Simulation summary

## β-N$_{4}$Si$_{3}$ in P6$_{3}$/m, H$_\text{i}$–H$_\text{i}$ center, charge -1, spin 1/2, about Cs symmetry, nucleus: N with 3 Si at 1.70 to 1.74 Å, 1.74 Å from the atom with the most spin
r2SCAN on HSE06 geometries results
remark: this charge is never the stable one; in a test radical the isotropic part was over 25% off the all-electron value
isotropic ¹⁴N hfcc: 67.1 MHz
dipolar hyperfine coupling T of ¹⁴N (A∥ = A$_{iso}$ + 2T): 3.18 MHz